First-principles data

| Compound | Space group | observed | Functional | Remark | Result |
|---|---|---|---|---|---|
| CsCrPuO6 | Imma, no. 74 | - | r²SCAN+U | - | transport spin polarization 100 % |
| La2PdCu3 | Pmm2, no. 25 | - | r2SCAN meta-GGA | - | ρλ along the worst axis 16.8 ×10⁻¹⁶ Ω m² |
| TmCoSi | Pnma, no. 62 | - | r2SCAN meta-GGA | - | nearest-neighbour Co–Si distance 2.38 angstrom; nearest-neighbour Tm–Co distance 2.80 angstrom |
| CaYCo | C2/m, no. 12 | - | r2SCAN meta-GGA | - | main component Vzz of the EFG tensor at Ca -2.89 ×10²¹ V/m²; Ca quadrupolar asymmetry parameter ηQ 0.80; Ca NQCC (absolute value) 2.85 MHz; highest nuclear quadrupole resonance frequency of calcium 0.569 MHz; main component Vzz of the EFG tensor at Y 3.30 ×10²¹ V/m²; Y quadrupolar asymmetry parameter ηQ 0.09 |
| CaMoO3 | P21/c, no. 14 | CaMoO3 (perovskite type, Pnma): density 5.171 g/cm³ (X-ray cell volume) | r²SCAN+U | - | shear modulus G 85.8 GPa; Young's modulus 222 GPa; lateral contraction ratio ν 0.29; calculated density 5.10 g/cm³; bulk modulus of elasticity 179 GPa; universal anisotropy index (5G_V/GR + KV/KR − 6) 0.50 |
| Bi2FeSbO8 | Cmmm, no. 65 | - | r²SCAN+U | - | nearest-neighbour Fe–O distance 1.95 angstrom; nearest-neighbour Sb–O distance 1.99 angstrom; nearest-neighbour Bi–O distance 2.19 angstrom |
| Er2Mg2Ru | I4/mmm, no. 139 | - | r2SCAN meta-GGA | - | free-carrier plasma energy without interband screening 4.67 eV; lowest principal unscreened plasma frequency 4.36 eV; lowest plasmon energy ħω_pl 12.32 eV; plasmonic quality factor −ε1/ε2 at 633 nm 0.33; total solar absorptance of an opaque surface 39 %; VLT (10 nm film) 25 % |
| ScZrPtCu | F-43m | - | r2SCAN meta-GGA | - | Sc 3d orbital occupancy per atom 1.8; centre of gravity of the occupied Sc 3d states with respect to the Fermi energy -2.61 eV; Zr 4d orbital occupancy per atom 3.2; centre of gravity of the occupied Zr 4d states with respect to the Fermi energy -2.57 eV; Pt 5d orbital occupancy per atom 8.9; centre of gravity of the occupied Pt 5d states with respect to the Fermi energy -4.18 eV |
| LiEuCu2F8 | I422 | - | r²SCAN+U | - | magnetization M 0.67 μB per atom |
| KNpS2 | R-3m, no. 166 | - | r²SCAN+rVV10 shifted to the HSE06 gap | - | refractive index perpendicular to the c axis at 589 nm 2.20; refractive index for 589 nm light polarised parallel to the c-axis 2.21 |
| Fe5RhIr2 | I4/mmm, no. 139 | - | r2SCAN meta-GGA | - | Fe 3d orbital occupancy per atom 6.5; centre of gravity of the occupied Fe 3d states with respect to the Fermi energy -3.42 eV; Rh 4d orbital occupancy per atom 8.4; centre of gravity of the occupied Rh 4d states with respect to the Fermi energy -3.35 eV; Ir 5d orbital occupancy per atom 8.1; centre of gravity of the occupied Ir 5d states with respect to the Fermi energy -3.52 eV |
| HfZrTiNi3PdAs4 | Pm, no. 6 | - | r2SCAN meta-GGA | - | enthalpy of formation -0.80 eV atom⁻¹ |
| Tl2Zn3RuF12 | R-3m | - | r2SCAN meta-GGA | - | energy offset ΔE to the next same-spin valence band 0.68 eV; absolute energy difference between the majority- and minority-spin VBMs 0.71 eV |
| C12H15N3S2 | Cc, no. 9 | - | r²SCAN+rVV10 | - | average volume per atom 9.6 Å³/atom |
| Mn4AuGaN2 | P-6m2 | - | r2SCAN meta-GGA | - | largest spin magnetic moment in an atom-centered sphere 3.38 μ_B; total energy of the lowest non-AM ordering minus that of the lowest AM ordering -99 meV per magnetic atom |
| PmPuO4 | R-3m | - | r2SCAN meta-GGA | - | NV (300 K) 2.3e+20 cm^-3; energy offset ΔE to the next same-spin valence band 0.00 eV; absolute energy difference between the majority- and minority-spin VBMs 0.78 eV |
| Zr2Ir2Ga | C2/c, no. 15 | - | r2SCAN meta-GGA | - | DOS at EF 0.68 per eV per atom |
| RbO2H2F | P-421m | - | r²SCAN+SOC | - | spin-orbit-induced spin splitting in the valence band 0.00 meV; spin-splitting energy ΔE (CB) 0.00 meV |
| La4NiPt3 | Pmm2 | - | r2SCAN meta-GGA | - | ρλ along the worst axis 19.9 ×10⁻¹⁶ Ω m² |
| Ra2CdOsO6 | Fm-3m | - | r2SCAN meta-GGA | - | nearest-neighbour Os–O distance 1.93 angstrom; nearest-neighbour Cd–O distance 2.28 angstrom; nearest-neighbour Ra–O distance 2.98 angstrom |
| bismuth dioxide (BiO2) | I41/amd, no. 141 | BiO2 (monoclinic, C2/c): optical gap 2.0 eV (powder, UV-Vis diffuse reflectance) | HSE06 hybrid DFT | - | computed VBM–CBM gap 0.00 eV |
| CaAl2O(BO3)2 | R-3c | - | r2SCAN meta-GGA | - | Al 3p orbital occupancy per atom 0.7; Al 3p-band center vs. VBM (occupied states) -3.33 eV; B 2p orbital occupancy per atom 1.0; B 2p-band center vs. VBM (occupied states) -4.58 eV; O 2p orbital occupancy per atom 5.1; O 2p-band center vs. VBM (occupied states) -2.66 eV |
| Sc2Pt4GaSi | Amm2, no. 38 | - | r2SCAN meta-GGA | - | perceptual lightness L* 75; CIELAB a* -1; b* 1; C* 1 |
| CuAuIn2 | Amm2, no. 38 | - | r2SCAN meta-GGA | - | width of the hyperbolic frequency range 0.00 eV; absorptive part ε2 of the interband dielectric function averaged from 800 to 2500 nm 50 |
| Ni2CuB | C2/m, no. 12 | - | r2SCAN meta-GGA | - | mean Bader charge on nickel atoms 0.05 e; mean Bader charge on copper atoms 0.07 e; mean Bader charge on boron atoms -0.18 e |
| Cs3PmTm2Te6 | C2/m, no. 12 | - | HSE06 hybrid DFT | 4f levels left out | computed Eg^dir 2.53 eV; computed SOC-corrected band gap 1.59 eV; computed direct gap Eg,dir with spin-orbit coupling included 2.40 eV |
| PdAu3In | Cmcm, no. 63 | - | r2SCAN meta-GGA | - | optical absorption per unit volume of a small spherical particle in water between 400 and 700 nm 24 μm²/μm³; optical absorption per unit volume of a small spherical particle in water between 700 and 1350 nm 3.2 μm²/μm³ |
| Ag2PdP2O7 | C2/c, no. 15 | - | HSE06 hybrid DFT | - | computed Eg^dir 3.24 eV; computed SOC-corrected band gap 3.12 eV |
| ZnMnP2O7 | P-1, no. 2 | - | r²SCAN+U | - | electron DOS mass mde 0.48 mₑ; 300 K effective density of conduction-band states NC 8.5e+18 cm^-3; splitting between the lowest CB and the next like-spin CB 1.22 eV; effective mass of a hole (m*h) 29 mₑ; hole density-of-states effective mass 18 mₑ; NV (300 K) 2e+21 cm^-3 |
| BaSrMg2In2 | P-3m1, no. 164 | - | r2SCAN meta-GGA | - | reflectance trough wavelength 560 nm; reflectivity at the dip wavelength 46 % |
| CaZn5Al7 | Imm2, no. 44 | - | r2SCAN meta-GGA | - | avg. Bader vol. (Ca) 14.0 Å^3; avg. Bader vol. (Zn) 17.9 Å^3; avg. Bader vol. (Al) 16.0 Å^3 |
| RbVOF3 | Pbam | - | r²SCAN+U | - | effective mass of electrons 8.90 mₑ |